PET-OMat-S (machine-learned potential) run on Co2Ni3Pt2 (space group R-3m) (remark: without LO-TO splitting) finished: top zone-centre optical mode = 269 cm-1
PET-OMAD-S (machine-learned potential) run on Mg6O8Ti (space group Fm-3m), +2% uniaxial deformation along [001] (remark: without LO-TO splitting) finished: top zone-centre optical mode = 639 cm-1
MACE-MPA-0 (machine-learned potential) run on Gd2NiZn3 (space group Pmm2) (remark: without LO-TO splitting) finished: top zone-centre optical mode = 177 cm-1
Stillinger-Weber (force field) run on ordered Zn0.375Hg0.625S (space group Pm) (remark: without LO-TO splitting) finished: top zone-centre optical mode = 436 cm-1
PET-OMat-S (machine-learned potential) run on Fe2Ir5Ni2Si (space group P4/mmm) (remark: without LO-TO splitting) finished: top zone-centre optical mode = 388 cm-1
MACE-MPA-0 (machine-learned potential) run on ordered BeS0.5Te0.5 (space group Pmc21) (remark: without LO-TO splitting) finished: top zone-centre optical mode = 494 cm-1
PBEsol run on CoRh2Si (space group I4/mmm) (remark: without LO-TO splitting) finished: top zone-centre optical mode = 297 cm-1
WC run on NbS2, 2D sheet, uniaxial strain of +2% in the sheet plane, transverse to the shortest primitive vector (remark: without LO-TO splitting) finished: top zone-centre optical mode = 396 cm-1